{"formula": "Ba4SnBi", "sg": "I41/amd", "xc": "hybrid DFT (HSE06)", "calculated Eg [eV]": 0.00}
{"formula": "Ba3(VO)2(PO4)4", "sg": "P-1", "xc": "hybrid DFT (HSE06)", "calculated Eg [eV]": 3.22}
{"formula": "intermetallic SrPdZn2In", "sg": "Imm2", "xc": "DFT (r2SCAN)", "spectral width of the hyperbolic regime [eV]": 0.00, "avg. Im ε_inter for λ from 800 to 2500 nm": 42}
{"formula": "Sr2Zn4SnGe3", "sg": "P-4m2", "xc": "DFT (r2SCAN)", "reflectivity at 450 nm [%]": 55, "reflectivity at 550 nm [%]": 50, "reflectivity at 633 nm [%]": 48, "reflectivity at 650 nm [%]": 48}